First-principles data

We ran TASK on r2SCAN geometries on Bi-substituted AlN (P63mc, N-site dopant fraction 2.78%, dopant concentration 1.3×10²¹ cm⁻³) (periodically doped with neutral impurities, r2SCAN cell parameters from before doping, excluding SOC) (remark: not checked against measurements) and found that its VBM shift upon doping, with host-core alignment is -0.168 eV, its spectral weight retained by the valence band edge is 85 %, its VBM weight on Bi is 1.2 %, its CBM shift upon doping, with host-core alignment is -0.150 eV, its conduction-band-edge spectral weight after doping is 82 % and its CBM weight on Bi is 0.8 %.
We ran LAK on r2SCAN geometries on ZnO (space group P63mc) with 1.39% Nb occupancy of the Zn sites (5.9×10²⁰ Nb atoms per cm³) (periodic charge-neutral dopants, lattice of the undoped crystal from r2SCAN, site point group m, no spin-orbit coupling) (remark: not checked against measurements; another form is close in energy, and other methods may prefer it) and found that its VBM shift upon doping, with host-core alignment is -0.011 eV, its spectral weight retained by the valence band edge is 91 %, its VBM weight on Nb is 0.0 %, its exchange splitting of the valence band maximum (minority minus majority spin) is 0.001 eV, its CBM shift upon doping, with host-core alignment is -0.016 eV and its conduction-band-edge spectral weight after doping is 98 %.
We ran r2SCAN on diamond-cubic Si (Fd-3m) with 3.12% of its atoms replaced by O (1.5×10²¹ cm⁻³) (neutral dopants in a periodic supercell, undoped r2SCAN lattice parameters, C$_{2v}$ site symmetry, without SOC) (remark: not checked against measurements; the host is distorted throughout the cell) and found that its VBM shift upon doping, with host-core alignment is -0.142 eV, its spectral weight retained by the valence band edge is 68 %, its VBM weight on O is 1.9 %, its CBM shift upon doping, with host-core alignment is 0.040 eV, its conduction-band-edge spectral weight after doping is 89 % and its CBM weight on O is 1.7 %.
When InGaZnO$_4$ in the R3m structure with 11.1% P occupancy of the In positions (dopant density 1.4×10²¹ cm⁻³) (layered Ga/Zn ordering, periodically repeated neutral impurities of C$_s$ symmetry, r2SCAN lattice of the pure host crystal, spin-orbit coupling not included) is calculated with TASK on r2SCAN geometries (remark: not checked against measurements; another form is close in energy, and other methods may prefer it), the VBM shift upon doping, with host-core alignment is 0.050 eV, the spectral weight retained by the valence band edge is 74 % and the VBM weight on P is 0.2 %.